Simulation summary

When the gas-phase reaction BCl3 + HF → BFCl2 + HCl is calculated with transition-state theory on CCSD(T)//PBE0-D3(BJ) (remark: not checked against measurements; the barrier from the reactants' complex may be much higher), the base-10 logarithm of the per-molecule reaction rate in s⁻¹ at 200 °C and p(co-reactant) = 100 Pa is -4.7, the base-10 logarithm of the per-molecule reaction rate in s⁻¹ at 300 °C and p(co-reactant) = 100 Pa is -3.3 and the base-10 logarithm of the per-molecule reaction rate in s⁻¹ at 400 °C and p(co-reactant) = 100 Pa is -2.3.